Simulation summary

gaseous GaH(PH3), name: hydrido(phosphine)gallium by r2SCAN-D4//ωB97X-D3(BJ) (remark: not checked against measurements) => IP_vert 7.65 eV, adiabatic ionisation energy 7.19 eV, EA (vertical) 0.25 eV, adiabatic electron affinity Eea 0.42 eV, vertical electron detachment energy of the anion 0.48 eV